Computed values

r2SCAN meta-GGA predicts that BiSbO3 (Pna21) (+3% uniaxial strain along [100]) has a static εr of 28.4.
r2SCAN meta-GGA predicts that La2O3 (Pbcn) has a static εr of 26.0. Measurements on La2O3 (hexagonal, P-3m1) find a static permittivity of 30.